First-principles data

Compound, Space group, Case, Theory, Remark, Result
CW, P6_3mc, "+2% biaxial strain in the (0001) plane, other dimensions held", DFT (PBEsol), -, "density of states within about 0.2 eV of the Fermi level 0.446 states/eV per atom; energy relative to the unstrained cell 13.88 meV/atom; mean in-plane stress, positive in tension 9.309 GPa"
SiSnTe, P4/nmm, +2.4% biaxial strain in the (001) plane, r2SCAN+rVV10, -, "density of states within about 0.2 eV of the Fermi level 0.382 states/eV per atom; mean in-plane stress, positive in tension 2.936 GPa"
AgZn, R-3m, -, r2SCAN meta-GGA, -, density of states within about 0.2 eV of the Fermi level 0.277 states/eV per atom
ordered TiSi0.75Ge0.25, P2/m, -1% biaxial strain in the (100) plane, PBEsol+SOC, -, density of states within about 0.2 eV of the Fermi level 0.556 states/eV per atom
CMo3, Cmcm, at 6 GPa, DFT (PBEsol), -, density of states within about 0.2 eV of the Fermi level 0.644 states/eV per atom
SiTi, Cmmm, -4.5% biaxial strain in the (001) plane, DFT-LDA, -, density of states within about 0.2 eV of the Fermi level 0.481 states/eV per atom
α-MoSi2, I4/mmm, -, revPBE, -, density of states within about 0.2 eV of the Fermi level 0.085 states/eV per atom
Al3NiRu, I4mm, at 2.5 GPa, rSCAN, -, density of states within about 0.2 eV of the Fermi level 0.300 states/eV per atom
Ge3Sn, P-4m2, -, r2SCAN meta-GGA, doubtful, density of states within about 0.2 eV of the Fermi level 0.027 states/eV per atom
ordered W0.5Mo0.5Co3, P-6m2, -, DFT-LDA, -, density of states within about 0.2 eV of the Fermi level 0.927 states/eV per atom; spin polarisation near the Fermi level -1.63 %; largest spin moment on one atom 0.248 μB
N3Nb2Zr2, I4/mmm, +1.2% uniaxial strain along [110], LDA (VWN), -, density of states within about 0.2 eV of the Fermi level 0.479 states/eV per atom
YPt2Ga2, I4/mmm, "-4.5% biaxial strain in the (110) plane, other dimensions held", DFT (PBE), -, "density of states within about 0.2 eV of the Fermi level 0.490 states/eV per atom; mean in-plane stress, positive in tension -17.31 GPa"
TaNbN2, Imm2, +3% uniaxial strain along [001], AM05, doubtful, density of states within about 0.2 eV of the Fermi level 0.073 states/eV per atom
rock-salt TaC, Fm-3m, -, revPBE, -, density of states within about 0.2 eV of the Fermi level 0.314 states/eV per atom; mean Fermi velocity 9.638 10⁵ m/s
Hf2Se6Sn, Immm, -, DFT (PBE), -, density of states within about 0.2 eV of the Fermi level 0.429 states/eV per atom
GeSiW, I4mm, -, PW91, -, density of states within about 0.2 eV of the Fermi level 0.177 states/eV per atom; mean Fermi velocity 4.739 10⁵ m/s